Computed values

PET-OMAD-S (machine-learned potential) run on HfCu [Cm] finished: V/N = 16 Å^3/atom
PBE run on GeHf₂O₆ [C2] finished: V/N = 21 Å^3/atom